With RPBE on r2SCAN+rVV10 geometries, we obtain for an MFM capacitor at V = 0 (film: Pca21 Hf₀.₅Zr₀.₅O₂ (001), both electrodes: W (110)) (8 cation planes thick, ordered alloy, bcc W strained to fit the film, abrupt single-domain model, polarization counted from cubic fluorite, with Sr in place of all the outermost cations and 1 O removed for each outermost cation at its top interface, at the bottom electrode) (remark: the same calculation in r2SCAN+rVV10 missed its lab check; includes any change in the interface's bonding) a change in the electron barrier on polarization switching (pointing away from the electrode minus toward it) of -0.18 eV. Calculations on the polar Pca2₁ phase of Hf₀.₅Zr₀.₅O₂ with 12.5 cat.% La and 6.25 cat.% W (0 GPa, Hf₁₃Zr₁₃La₄W₂O₆₄ quasirandom supercell, single configuration) with r2SCAN+rVV10 yield a mean Bader charge of La of 2.15 e. With DD-PBE0 on HSE06 geometries, we obtain for Ga_Al–Cuᵢ in α-Al₂O₃ (space group R-3c) (charge 0, spin 1/2, about C3 symmetry, nucleus: O with 3 Al at 1.84 to 2.04 Å and 1 Ga at 1.92 Å, 1.92 Å from the atom with the most spin, mean of 3 alike) (remark: this charge is never the stable one) an isotropic ¹⁷O hyperfine coupling a of -38.5 MHz, an axial ¹⁷O hyperfine coupling b (A∥ = a + 2b) of -5.81 MHz, a quadrupole coupling eQVzz/h of ¹⁷O of 2.83 MHz and a net spin on the atom (in its Voronoi cell) of 0.033 electrons. Calculations on interstitial K diffusion in rutile GeO₂ (path: the lowest for long-range travel along one line, charge +1) with PBEsol (remark: not checked against measurements) yield a lowest principal value of the saddle's elastic dipole less the ground state's orientation average (positive if it expands the crystal) of -0.3 eV, a middle principal value of the saddle's elastic dipole less the ground state's orientation average (positive if it expands the crystal) of 1.9 eV and a highest principal value of the saddle's elastic dipole less the ground state's orientation average (positive if it expands the crystal) of 3.3 eV. With DD-RSH-CAM, we obtain for Si on Zn's site in MgZn3Se4 (space group P-43m) (an ordered alloy) a distance from the Si atom to its nearest neighbour, Se (charge +2) of 2.29 Å, a displacement of the Si atom from the lattice site (charge +2) of 0.02 Å, a distance from the Si atom to its nearest neighbour, Se (charge 0) of 2.39 Å and a displacement of the Si atom from the lattice site (charge 0) of 1.56 Å. Calculations on the removal of one surface atom as NH3(g) on AlN(10-10), with one OH on each top Al and one H on each top N, after adsorbing 6.5 HCl per nm² (0.93 nm² cell) with r2SCAN+rVV10 (remark: not checked against measurements; a rebuilt layer, which a real surface needn't reach; an upper bound; the starting surface has a lower form) yield a removal energy (at the easiest site found, with any ligands taken from the surface) of 0.68 eV. With rev-vdW-DF2//r2SCAN+rVV10, we obtain for the etch step *GaCl + HCl(g) → *GaCl-Cl + H (on 1 Sb) (HCl splitting its H-Cl bond; once the site has reacted with 1 HCl) on clean GaSb(110) (1.58 nm² slab model) (remark: not checked against measurements) an adsorption energy before reaction (negative if bound) of -0.57 eV. Calculations on a C atom (in C9H24N3Ti; bonded to 3 H and C; one of 3 alike) of the adsorbed product of the step O-H* + Ti(NEtMe)4 → O-Ti(NEtMe)3* + HNEtMe on OH-terminated anatase TiO₂(001) (4.7 terminal OH nm⁻²) (adsorbed at a surface density of 0.78 × 10¹⁴ per cm²) with r2SCAN on r2SCAN+rVV10 geometries (remark: the real surface's full reconstruction is left out; the product may have lower forms) yield a Bader charge of C (ground state) of 0.14 e, a Bader charge of C (with the core hole, counting its charge) of -1.08 e, an adsorbate's gain of Bader electrons with the core hole (which overstates the charge transfer) of 0.08 and a range of the initial-state C 1s shifts over the like atoms (highest less lowest) of 0.26 eV. With optB88-vdW//rev-vdW-DF2, we obtain for the surface reaction HCOOH_ads → CHOH_ads + O_ads on Mo(110) with 1.8 × 10¹⁴ cm⁻² of preadsorbed CH₂CHCHCH₂ (lateral cell area: 1.12 nm²) (remark: the same calculation in rev-vdW-DF2 missed its lab check on clean surfaces' barriers; the layer has a lower arrangement that the search missed; the barrier may be too high, as the path starts above the reactants' lowest state; any barrier to entering the layer is left out) an energy of the transition state relative to the gas-phase reactant of -1.27 eV. With LDA on r2SCAN+rVV10 geometries, we obtain for a free-standing (001) film of 3 cation layers cut from polar orthorhombic (Pca21) ZrO2 (polar axis c, bare) (remark: not checked against measurements) an energy of the crystal that it was cut from relative to the bulk monoclinic (P21/c) phase of 40.1 meV per cation. With ωB97X-D3(BJ), we obtain for the homogeneous gas-phase protolytic reaction between SiBr₃I and HI producing SiBr₂I₂ and HBr a Si-Br distance (reacting bond in the first reactant) of 2.18 Å, a Si-Br Mayer bond order (reacting bond in the first reactant) of 1.25, a Hirshfeld charge on the Si in the first reactant of 0.23 e, a H-I distance (reacting bond in the second reactant) of 1.61 Å and a H-I Mayer bond order (reacting bond in the second reactant) of 0.99. With r2SCAN, we obtain for vacancy-mediated migration of Na in W₂C (space group P-31m) (on the W sublattice, in a pair with one W vacancy) (remark: not checked against measurements) a solute-vacancy binding energy (positive if they attract) of 0.42 eV. With rev-vdW-DF2, we obtain for NH₂ adsorbed on Ru(10-15) precovered with 0.6 cymene per nm² (1.69 nm² cell, cymene: p-cymene) (remark: the search may have missed a lower arrangement of the layer) a net Bader charge on the adsorbate of -0.37 e, a work function change on adsorption of -0.12 eV and a highest harmonic wavenumber of the adsorbate of 3445 cm-1. With r2SCAN-D4//ωB97X-D3(BJ), we obtain for the gas-phase dissociative electron attachment e⁻ + PtCpMe3 → PtCpMe2 + CH3⁻ (remark: not checked against measurements) a thermochemical threshold energy at 0 K of 2.19 eV. With HSE06 on r2SCAN geometries, we obtain for an In atom (bonded to 6 O; 3.58 Å from the defect) at an O vacancy (charge 0; the missing O was bonded to 1 Ga and 2 Zn; nearest metals Zn at 1.5 Å, Ga at 1.7 Å, Zn at 1.9 Å, Ga at 3.2 Å and In at 3.6 Å) in amorphous In-Ga-Zn oxide (In:Ga:Zn = 1:4:1) (remark: such values missed their lab check, which had only other elements; a learned potential made the glass; includes a lasting rearrangement of the glass) a quadrupole coupling C_Q of ¹¹⁵In of -119 MHz. With rev-vdW-DF2, we obtain for the band of the symmetric C-H stretch of CH3 bonded to Si (3 modes per cell) at the reacting site after the step SiMe3(NMe2) → SiMe3* + NMe2* on adsorbate-free Al(111) (A_cell = 1.1 nm²) (remark: not checked against measurements; the product may have lower forms) an infrared intensity (per cell, field normal to the surface) of 14 km/mol.